Computed values

At the VASP (PBEsol) level, 10^20.7 cm⁻³ Li-doped Cu2O from growth at 1020 °C and anion share 0.1 shows an acceptor level of 0.145 eV and a log10 of the solubility per cm³ of 21.35.